r2SCAN run on O at the symmetric tilt GB in hcp Ru with boundary plane (112̄2) and tilt axis [11̄00], with 1.06 solute atoms per square nanometre (remark: this method missed its lab check) finished: impurity segregation energy at its preferred segregation site, relative to its preferred site in bulk ruthenium (negative if bound) = -0.67 eV